Simulation summary

formula  space group  case  functional  result
In3Ta2  #83  -  MACE-MPA-0 (machine-learned potential)  single-crystal elastic constant C44 55.37 GPa; ν_H 0.372; polycrystalline longitudinal sound velocity 3.833 km s⁻¹; transverse elastic wave velocity in the polycrystal 1.732 km s⁻¹; θ_D from the mean sound velocity 214.0 K
B2GaO6Sc  #148  keeping the LuScB2O6 lattice  DFT-PBEsol  reciprocal of the direction-averaged inverse hole effective mass 2.141 m₀